Computed values

tetragonal Ga$_3$Cu$_4$MgLa$_2$ (P$\bar{4}$m2); r2SCAN; density of states at the Fermi level: 0.66 per eV per atom
tetragonal InNi$_9$Ge$_2$ (P4/mmm); r2SCAN; elastic stiffness C11: 281 GPa; elastic stiffness C12: 152 GPa; elastic stiffness C13: 159 GPa; elastic stiffness C33: 278 GPa; elastic stiffness C44: 109 GPa; elastic stiffness C66: 111 GPa
monoclinic CdBa$_2$SbP (P2$_1$/m); HSE06; computed bandgap: 1.03 eV
orthorhombic SnAuMg$_4$ (Pnma); r2SCAN; volume per atom: 21.2 Å³ per atom
monoclinic PuY$_2$K$_3$Se$_6$ (C2/m); r²SCAN+rVV10; on-site magnetic moment m_Pu: 4.82 μ_B
monoclinic Ni$_4$TiHf$_2$As$_4$ (Pm); r2SCAN; formation enthalpy: -0.79 eV atom⁻¹
monoclinic C$_4$H$_2$N$_5$O$_6$Rb (Pc); r²SCAN+rVV10; minimum rubidium–oxygen bond distance d$_{min}$: 2.88 Å
triclinic Cu$_2$BiKS$_3$ (P$\bar{1}$); r2SCAN; per-atom electron population of the occupied K(3p) states: 6.0; VBM-referenced center of mass of the occupied K 3p partial DOS: -14.40 eV; per-atom electron population of the occupied Bi(6s) states: 1.9; VBM-referenced center of mass of the occupied Bi 6s partial DOS: -11.10 eV; per-atom electron population of the occupied Bi(6p) states: 2.4; per-atom electron population of the occupied Cu(3d) states: 9.7